{"compound": "amorphous InGaZnO4 with a low mass density of 4.75 g cm⁻³", "system": "Ga atom (with a share of the trapped electrons; neighbours O at 1.84, 1.84 and 1.95 Å; nearest metal In at 2.68 Å; 1.63 Å from the defect) at an O vacancy (charge 0; the missing O was bonded to 1 In and 2 Ga; nearest metals In at 1.6 Å, Ga at 1.6 Å, Ga at 2.5 Å, Ga at 3.3 Å and Ga at 3.6 Å)", "method": "HSE06 on r2SCAN geometries", "remark": "such values missed their lab check; a learned potential made the glass; includes a lasting rearrangement of the glass", "quadrupole coupling C_Q of ⁷¹Ga [MHz]": 16.3, "field-gradient asymmetry η": 0.21}
{"compound": "amorphous phase of In-Ga-Zn-O with 2:1:2 cation stoichiometry", "system": "Ga atom (bonded to 4 O; to 5 O without the defect; 2.49 Å from the defect) at an O vacancy (charge 0; the missing O was bonded to 2 In, 1 Ga and 1 Zn; nearest metals Zn at 1.5 Å, In at 1.9 Å, Ga at 2.5 Å, In at 2.6 Å and Zn at 3.1 Å)", "method": "DFT-r2SCAN", "remark": "such values missed their lab check; a learned potential made the glass", "quadrupole coupling C_Q of ⁷¹Ga [MHz]": -25.4, "field-gradient asymmetry η": 0.71}